{"formula": "layer of H adatoms on the Al-terminated (110) surface of Al3Ta", "case": "A = 1.4 nm²", "xc": "RPBE//rev-vdW-DF2", "remark": "not checked against measurements; lies above a mixture of thinner and denser layers in rev-vdW-DF2", "mean formation energy per adsorbate (4.3 per nm², against H2(g)) [eV]": 0.00}
{"formula": "an adlayer of Me-amd on Ru/Si-terminated CsCl-type RuSi(110)", "case": "0.97 nm² cell, Me-amd: N,N'-dimethylacetamidinate", "xc": "optB88-vdW//rev-vdW-DF2", "remark": "not checked against measurements", "mean formation energy per adsorbate (1.0 per nm², against CH4(g), NH3(g) and H2(g)) [eV]": 3.04, "mean formation energy per adsorbate (2.1 per nm², against CH4(g), NH3(g) and H2(g)) [eV]": 3.00, "mean formation energy per adsorbate (3.1 per nm², against CH4(g), NH3(g) and H2(g)) [eV]": 3.00, "mean formation energy per adsorbate (4.1 per nm², against CH4(g), NH3(g) and H2(g)) [eV]": 3.66}
{"formula": "CN adlayer on the Si-terminated (10-11) surface of hexagonal MoSi2", "case": "A = 1.07 nm²", "xc": "r2SCAN+rVV10//rev-vdW-DF2", "remark": "not checked against measurements; the surface itself rearranges; may be too high, as it was run without spin", "mean formation energy per adsorbate (0.9 per nm², against CH4(g), NH3(g) and H2(g)) [eV]": 2.13, "mean formation energy per adsorbate (3.7 per nm², against CH4(g), NH3(g) and H2(g)) [eV]": 2.39, "mean formation energy per adsorbate (5.6 per nm², against CH4(g), NH3(g) and H2(g)) [eV]": 2.54, "mean formation energy per adsorbate (7.5 per nm², against CH4(g), NH3(g) and H2(g)) [eV]": 2.59, "mean formation energy per adsorbate (8.4 per nm², against CH4(g), NH3(g) and H2(g)) [eV]": 2.63}
{"formula": "an adlayer of Al(CH3) on Al-terminated RuAl(100)", "case": "1.07 nm² cell", "xc": "r2SCAN+rVV10//rev-vdW-DF2", "remark": "not checked against measurements; at best metastable in rev-vdW-DF2", "mean formation energy per adsorbate (11.2 per nm², against Al(s), CH4(g) and H2(g)) [eV]": 0.80}
{"formula": "CH3O adlayer on the Si-terminated Mo5Si3(110) surface", "case": "A = 1.01 nm²", "xc": "r2SCAN+rVV10//rev-vdW-DF2", "remark": "not checked against measurements; the surface itself rearranges", "mean formation energy per adsorbate (9.9 per nm², against CH4(g), H2O(g) and H2(g)) [eV]": 0.46}
{"formula": "atomic C adlayer on the Ni/Si-terminated NiSi(010) surface (b < a < c)", "case": "A = 1.16 nm²", "xc": "r2SCAN+rVV10//rev-vdW-DF2", "remark": "not checked against measurements", "mean formation energy per adsorbate (0.9 per nm², against CH4(g) and H2(g)) [eV]": 1.84, "mean formation energy per adsorbate (3.5 per nm², against CH4(g) and H2(g)) [eV]": 1.87, "mean formation energy per adsorbate (5.2 per nm², against CH4(g) and H2(g)) [eV]": 2.13, "mean formation energy per adsorbate (6.9 per nm², against CH4(g) and H2(g)) [eV]": 2.25}
{"formula": "layer of P adatoms on the Ni-terminated (100) face of delta-phase Ni2Si (axes b < a < c)", "case": "A = 1.05 nm²", "xc": "rev-vdW-DF2", "remark": "not checked against measurements; at best metastable in rev-vdW-DF2", "mean formation energy per adsorbate (17.2 per nm², against PH3(g) and H2(g)) [eV]": -0.45}
{"formula": "an adlayer of OH on Si-terminated MnP-type RhSi(011) (axes b < a < c)", "case": "1.58 nm² cell", "xc": "optB88-vdW//rev-vdW-DF2", "remark": "not checked against measurements; the surface itself rearranges", "mean formation energy per adsorbate (11.4 per nm², against H2O(g) and H2(g)) [eV]": -0.79}
{"formula": "Al-covered Ni(111) surface (atomic Al adlayer)", "case": "A = 0.85 nm²", "xc": "RPBE//rev-vdW-DF2", "remark": "not checked against measurements; at best metastable in rev-vdW-DF2; lies above a mixture of thinner and denser layers in rev-vdW-DF2", "mean formation energy per adsorbate (16.5 per nm², against Al(s)) [eV]": -0.39}
{"formula": "adsorbed NH on the (111) surface of rhodium", "case": "A = 1.01 nm²", "xc": "RPBE//rev-vdW-DF2", "remark": "the surface itself rearranges", "mean formation energy per adsorbate (11.9 per nm², against NH3(g) and H2(g)) [eV]": 1.04, "mean formation energy per adsorbate (12.9 per nm², against NH3(g) and H2(g)) [eV]": 1.14}
{"formula": "O adlayer on the mixed Co/Si-terminated CoSi2(110) surface", "case": "A = 1.21 nm²", "xc": "RPBE//rev-vdW-DF2", "remark": "not checked against measurements; the surface itself rearranges", "mean formation energy per adsorbate (9.9 per nm², against O2(g)) [eV]": -3.19}
{"formula": "OH-covered Si-terminated tetragonal WSi2(112)", "case": "A = 1.24 nm²", "xc": "r2SCAN+rVV10//rev-vdW-DF2", "remark": "not checked against measurements; the surface itself rearranges; at best metastable in rev-vdW-DF2; lies above a mixture of thinner and denser layers in rev-vdW-DF2", "mean formation energy per adsorbate (12.9 per nm², against H2O(g) and H2(g)) [eV]": -1.11}